Calculations on W₂MoSe₃STe₂ in P1 (Cm order with 17% unlike pairs) with HSE06+D3 yield an energy relative to the Cm ordering with 42% unlike pairs of -7.788 meV per atom.
With PBEsol+D3(BJ), we obtain for Be₂ZnCd₂SSe₄ in Cm (P1 order with 50% unlike pairs) (remark: doubtful: it includes the strain energy of another functional's geometry) an energy relative to the Cm ordering with 42% unlike pairs of 5.518 meV per atom.